crystal	system	theory	remark	areal density of O(film)–Cu(electrode) contacts [per nm²]	minimum d(O–Cu) across the interface (film O, electrode Cu) [Å]	⟨d⟩ of O(film)–Cu(electrode) contacts [Å]	areal density of Zr(film)–Cu(electrode) contacts [per nm²]	minimum d(Zr–Cu) across the interface (film Zr, electrode Cu) [Å]	⟨d⟩ of Zr(film)–Cu(electrode) contacts [Å]
a shorted capacitor of polar (Pca21) Hf0.5Zr0.5O2 (001) between Cu(001) electrodes	8 cation planes thick, ordered alloy, fcc Cu strained to fit the film, abrupt single-domain model, polarization counted from cubic fluorite, at the interface that the polarization points toward	r2SCAN+rVV10	not checked against measurements	7.6	2.08	2.09	15.1	2.86	3.01